Computed values

With RPBE//rev-vdW-DF2, we obtain for *Al(C2H5)3Cl + *Rh(PF3)2 → *Al(C2H5)2Cl + *Rh(C2H5)(PF3)2 on the mixed Al/Rh-terminated RhAl(110) surface (remark: this method puts whole depositions too far uphill) a ΔEr (each adsorbed species calculated separately) of -0.02 eV.